Calculated properties

When the reaction [C4H4N]* + Ru(EtCp)2 → EtCp* + [C4H4N]Ru(EtCp)* (Ru(EtCp)2 = bis(ethylcyclopentadienyl)ruthenium) at a full inhibitor layer of pyrrole (bound by pyrrole → C4H4N* + ½ H2; 3.9 per nm²) on clean TiN(100) (10 Pa gas pressure, 1.78 nm² cell) is calculated with transition-state theory on r2SCAN+rVV10 (remark: not checked against measurements; from a constrained structure, not a true saddle; the constraint may raise the top; the product can fall back, so it assumes a further step that takes 1 s; with estimated vibrations), the log10 of the net turnover frequency in s⁻¹ at 150 °C, neglecting competing reactions is -31.7, the log10 of the net turnover frequency in s⁻¹ at 250 °C, neglecting competing reactions is -28.3 and the log10 of the net turnover frequency in s⁻¹ at 350 °C, neglecting competing reactions is -26.0.
We ran transition-state theory on rev-vdW-DF2//r2SCAN+rVV10 on the reaction Si(nPr)Cl3 → SiC3H7Cl* + Cl* + Cl* (in which further bonds part too; Si(nPr)Cl3 = trichloro(propyl)silane) on clean Ru(0001) surface (10 Pa gas pressure, 1.01 nm² cell) (remark: this method missed its lab check on sticking probabilities; other bonds change too) and found that its log10 of the net turnover frequency in s⁻¹ at 150 °C, neglecting competing reactions is 3.8, its log10 of the net turnover frequency in s⁻¹ at 250 °C, neglecting competing reactions is 2.9, its log10 of the net turnover frequency in s⁻¹ at 350 °C, neglecting competing reactions is 2.2 and its log10 of the net turnover frequency in s⁻¹ at 450 °C, neglecting competing reactions is 1.8.
We ran transition-state theory on optB88-vdW//r2SCAN+rVV10 on the reaction [C2H3O2]* + MoOF4 → F* + [C2H3O2]MoOF3 at a full inhibitor layer of acetic acid (bound by AcOH + OH* → C2H3O2* + H2O; 3.4 per nm²) on amorphous SiO₂ with 4.1×10¹⁴ OH/cm² (10 Pa gas pressure, 1.45 nm² cell) (remark: not checked against measurements; from a constrained structure, not a true saddle; one patch of a glass that a learned potential made; the slab has a lower form; with estimated vibrations) and found that its log10 of the net turnover frequency in s⁻¹ at 250 °C, neglecting competing reactions is 3.4, its log10 of the net turnover frequency in s⁻¹ at 400 °C, neglecting competing reactions is 2.5 and its log10 of the net turnover frequency in s⁻¹ at 550 °C, neglecting competing reactions is 1.9.
When the reaction OH* + BuSH → SBu* + H2O (BuSH = butanethiol) on amorphous HfO₂ with 6.7×10¹⁴ OH/cm² (10 Pa gas pressure, 1.19 nm² cell) is calculated with transition-state theory on r2SCAN+rVV10 (remark: this method missed its lab check on sticking probabilities; a lower path may exist; one patch of a glass that a learned potential made; the product can fall back, so it assumes a further step that takes 1 s; with estimated vibrations), the log10 of the net turnover frequency in s⁻¹ at 150 °C, neglecting competing reactions is -7.4, the log10 of the net turnover frequency in s⁻¹ at 250 °C, neglecting competing reactions is -6.3, the log10 of the net turnover frequency in s⁻¹ at 350 °C, neglecting competing reactions is -4.9 and the log10 of the net turnover frequency in s⁻¹ at 450 °C, neglecting competing reactions is -3.8.